Task: estimate the DFT (LDA) result for the Mn-Fe compound MnFe in Pm-3m.
Answer: atomic volume 10 Å^3/atom

In experiments on unstrained PbTiO3 (tetragonal perovskite, P4mm), the static permittivity is 200 (298 K).
Task: estimate the DFT-PBEsol result for tetragonal PbTiO3 in P4mm (-1.5% biaxial strain in the (001) plane).
Answer: static dielectric constant κ 44

Task: estimate the DFT-PBEsol result for In2TeS in R-3m.
Answer: D_calc 6.375 g/cm³, average nearest-neighbour interatomic distance 2.890 Å, a 4.183 Å, c-axis length 20.08 Å and mean distance d_avg of the 6 nearest atoms from the In site 2.942 Å

Task: estimate the DFT-r2SCAN result for the Au-Cu-Sn compound Au3CuSn4 in P2/m (ε_biax = -1.6% in the (010) plane).
Answer: longest Sn bond length in the first coordination shell 2.952 Å and lattice strain perpendicular to the (010) planes 1.874 %

Q: What does DFT-PBE give for SnSi5Ge6 in C2 (uniaxial strain ε = +3% along [010])?
A: The strain energy per atom is 6.364 meV per atom and the uniaxial normal stress (compression negative) is 2.968 GPa.

Q: What does DFT-r2SCAN give for NbPtSe4 (niobium platinum selenide) in C2/m (remark: doubtful: it includes the strain energy of another functional's geometry)?
A: The formation energy is -0.5 eV/atom.

Task: estimate the DFT-PBEsol result for the Ti-Mo-Al compound Ti3MoAl8 in Imm2 (ε_biax = -1.5% in the (001) plane).
Answer: longest Ti bond length in the first coordination shell 3.082 Å and lattice strain perpendicular to the (001) planes 1.137 %

Task: estimate the PBE+D4 result for Al3N2P in Amm2 (remark: doubtful: it relaxed to a cell whose proportions differ from the given one's by over 8%).
Answer: calculated E_g^dir 0.817 eV

Q: What does PBE+U give for Rb4NaFeO4 (rubidium sodium iron oxide) in Pmmn?
A: The atomic volume is 23 Å^3/atom.

Task: estimate the DFT-PBE result for TiSi3C4 in P3m1.
Answer: electron effective mass m* 0.99 m_e

Q: What does DFT-PBEsol give for Nb2Sc2CN3 in R-3m?
A: The atomic volume is 11 Å^3/atom.

Task: estimate the DFT-PBEsol result for Sc3InBN5 in R3m.
Answer: hole effective mass m_h* harmonically averaged over directions 0.616 m_e